Calculated properties

* orthorhombic TaVP₂ (Imm2, orthorhombic), (100)-oriented surface, t_film = 9.6 Å: MACE-MPA-0 (machine-learned potential) γ_surf 2.3 J/m²
* monoclinic ScIn₂AlN₄ (Cm, monoclinic), (010)-oriented surface, t_film = 3.4 Å: r²SCAN γ_surf 1.4 J/m²
* tetragonal Pb₄SnSe₅ (I4/mmm, tetragonal), (100)-oriented surface, t_film = 8.8 Å: PET-MAD-S 1.6 (machine-learned potential) γ_surf 0.3 J/m²
* orthorhombic ordered W₀.₇₅Mo₀.₂₅ (Cmmm, orthorhombic), (010)-oriented surface, t_film = 4.5 Å: DFT-LDA (remark: doubtful: it includes the strain energy of another functional's geometry) γ_surf 3.4 J/m²
* cubic TiCo (Pm3̄m, cubic), (110)-oriented surface, t_film = 4.2 Å: PET-OMat-S (machine-learned potential) γ_surf 1.7 J/m²
* tetragonal Fe₂CoPd (P4/mmm, tetragonal), (110)-oriented surface, t_film = 3.8 Å: MACE-MPA-0 (machine-learned potential) γ_surf 1.8 J/m²
* δ-Pd₂Al₃, (0001)-oriented surface, t_film = 10.4 Å: r²SCAN (remark: doubtful: it includes the strain energy of another functional's geometry) γ_surf 1.6 J/m²
* trigonal Ni₂Ga₃ (P3̄m1, trigonal), (0001)-oriented surface, t_film = 9.8 Å: GGA-PBE γ_surf 1.3 J/m²
* trigonal ZnSiN₂ (zinc silicon nitride) (P3m1, trigonal), (112̄0)-oriented surface, t_film = 4.6 Å: optB88-vdW γ_surf 1.5 J/m²
* rhombohedral ordered Ga₀.₅Al₀.₅N (R3m, rhombohedral), (112̄0)-oriented surface, t_film = 4.7 Å: DFT-LDA (remark: doubtful: it includes the strain energy of another functional's geometry) γ_surf 2.5 J/m²
* PbGe3 (P3m1), (11-20) surface, 6.3 Å film: GGA-PBE (remark: doubtful: it includes the strain energy of another functional's geometry) γ_surf 0.5 J/m²
* tetragonal zircon BiVO4 (I41/amd), (110) surface, 5.2 Å film: SevenNet-0 (machine-learned potential) γ_surf 0.4 J/m²
* 2H-GaCuO₂, (101̄0)-oriented surface, t_film = 10.5 Å: r2SCAN+D3(BJ)-ATM γ_surf 1.1 J/m²
* HfTiGe2Si2 (C2), (100) surface, 6.6 Å film: PET-MAD-S 1.6 (machine-learned potential) γ_surf 1.6 J/m²
* trigonal ordered Hg₀.₅Zn₀.₅S (P3m1, trigonal), (112̄0)-oriented surface, t_film = 7.9 Å: PBEsol+U (remark: doubtful: it includes the strain energy of another functional's geometry) γ_surf 0.3 J/m²
* monoclinic Rh₂Al₉ (P2₁/c, monoclinic), (001)-oriented surface, t_film = 13.0 Å: GGA-PBEsol γ_surf 1.8 J/m²